a bilayer of GaSe-type GaInS2 (S-Ga-In-S from the bottom) on SnS2 sliding from AbC AccA to AbC BaaB stacking (stacking sequence read from the bottom up, capital letters denote anions, lattice-matched by strain) was studied in r²SCAN+rVV10 (remark: not checked against measurements), where its interlayer binding energy (in AbC AccA stacking) equals 15.26 meV/Å², its sliding barrier height leaving AbC AccA stacking equals 17.11 meV per unit cell, its activation energy for interlayer sliding per unit area from AbC AccA stacking equals 1.457 meV/Å² and its sliding barrier per unit cell out of AbC BaaB stacking equals 14.10 meV per unit cell.
a bilayer of H-MoSTe (Te-Mo-S from the bottom) on H-MoSTe (S-Mo-Te from the bottom) sliding from AbA BcB to AbA CaC stacking (sites lettered from the bottom, anions in capitals) was studied in DFT (LDA) (remark: not checked against measurements; the LDA lacks long-range dispersion), where its interlayer binding energy equals 11.93 meV/Å².
Within DFT (LDA), a 6-layer stack of MoS2 in AbA BcB CaC BcB AbA BcB stacking (sites lettered from the bottom, anions in capitals) (remark: not checked against measurements; the LDA lacks long-range dispersion) is found to have an interlayer binding energy E_b per interface of 12.56 meV/Å².
a 6-layer stack of BN in Ab Bc Ab Ca Bc Ca stacking (stacking written from the bottom layer up, anion sites capitalized) was studied in DFT (LDA) (remark: not checked against measurements; the LDA lacks long-range dispersion), where its interlayer binding energy E_b per interface equals 10.28 meV/Å².
Within rev-vdW-DF2, a parallel bilayer of CdI2-type ZnBr2 sliding from AbC AbC to AbC BcA stacking (stacking written from the bottom layer up, anion sites capitalized) (remark: not checked against measurements; sensitive to the choice of valence shells) is found to have an interlayer binding energy for AbC AbC stacking of 13.52 meV/Å², a sliding energy barrier from AbC AbC stacking of 12.29 meV per unit cell, a sliding barrier per area out of AbC AbC stacking of 1.013 meV/Å², a barrier to interlayer sliding from the AbC BcA stacking order of 9.73 meV per unit cell and a τ_max for interlayer sliding out of AbC AbC stacking of 223 MPa.